Computed values

| compound | symmetry | system | theory | remark | result |
|---|---|---|---|---|---|
| trimolybdenum silicide (Mo3Si) | Pm-3n, cubic | isolated 0.67 nm thick (100) slab, 5 atomic layers thick, two Mo/Si-terminated surfaces, T = 300 K, current parallel to the more resistive in-plane <100> axis | PBEsol on rescaled r²SCAN geometries | not checked against measurements | ballistic Landauer conductance per width 6.64 G₀/nm; ballistic conductance per unit area 0.770 ×10¹⁵ S/m²; ballistic conductance per unit area normalised by its bulk value 0.950; conductivity ratio σ/σ_bulk assuming equal, constant relaxation times 0.713 |
| germanium (Ge) | - | vacancy–O complex (V_Ge–O_i), lowest-energy configuration for each charge state | DFT-HSE06 | - | relaxation volume for q = -2, E_F at the VBM -8.0 Å^3; V_rel (q = -2, E_F = CBM) -24.4 Å^3; (dE_f/dε_∥)_min over orientations, (001) biaxial strain, tension positive, q = -2, E_F = E_VBM -4 meV/%; largest (most positive) strain derivative of the formation energy among defect orientations, (001) biaxial tension, charge state -2, Fermi level at the valence band maximum 149 meV/%; dE_f/dε for uniaxial stress ∥ [110] (ε > 0 in tension, q = -2, E_F = E_VBM, min. over orientations) -4 meV/%; maximum strain derivative of the defect formation energy over orientations, uniaxial tension along [110], charge state -2, Fermi level at the VBM 149 meV/% |